Within LAK on r2SCAN geometries, an O atom (bonded to 2 In and 1 Ga at 1.88 to 2.22 Å) in low-density amorphous InGaZnO4 (5.53 g/cm³) (quenched, defect-free, sample ID 2) (remark: such values missed their lab check; a learned potential made the glass) is found to have a ¹⁷O quadrupolar coupling constant C_Q of -3.55 MHz.